According to PBEsol, V_S^{×} (site 2 of 4) in MnCu4Si2S7 (P1) (supercell size: 28 atoms, reference: pure elements) has a formation energy E_f of 2.77 eV. According to PBEsol, Pd2PtHf (P4/mmm) has a bulk modulus B_0 of 222 GPa.